Calculated properties

Q: What does rev-vdW-DF2 give for VCuSeTe [Pmm2]?
A: The atomic volume is 22.2 Å3/atom.